compound, space group, case, theory, remark, result, experiment
Co4GePt, P-6m2, -, MACE-MPA-0 (machine-learned potential), -, formation energy 0.03 eV per atom, -
CaB2SnO6, R-3, at a pressure of 6 GPa, DFT (PBEsol), -, computed band gap 4.24 eV, -
PbLi6Sc, R-3m, -, DFT (PBE), -, lowest optical phonon at the zone centre (negative if imaginary) 34.30 cm⁻¹, -
Li2Ni3Ga, R-3m, -, DFT (PBEsol), -, bulk modulus 107 GPa, -
LiInBr4, P3m1, -, PBE+D3(BJ), -, formation energy -1.00 eV per atom, -
ZrSi7C8, P3m1, -, AM05, doubtful: it includes the strain energy of another functional's geometry, formation energy -0.15 eV per atom, -
C, -, "isolated sheet, biaxial strain ε∥ = -3%", GFN1-xTB (tight binding), -, "energy relative to the unstrained cell 77.07 meV/atom; mean in-plane stress, positive in tension -16.93 N/m", -
ZrTiC2, R-3m, -, DFT (PBEsol), without LO-TO splitting, highest zone-center phonon frequency 686 cm⁻¹, -
1T-VCl2, -, -, PET-OMat-S+D3(BJ) (machine-learned potential), not the ground state, volume 20.8 Å³ per atom, -
YInGa2Al2P6, Cm, -, DFT (PBEsol), -, formation energy -0.45 eV per atom, -
RbCl, Pm-3m, "(110)-plane biaxial strain: +2.4%, cell clamped out of plane", DFT (PBEsol), -, computed band gap 4.71 eV, unstrained RbCl (Fm-3m): band gap 8.3 eV
InGaPAs, Pmm2, -1.5% biaxial strain in the (001) plane, hybrid DFT (HSE06), -, computed smallest direct gap 0.945 eV, -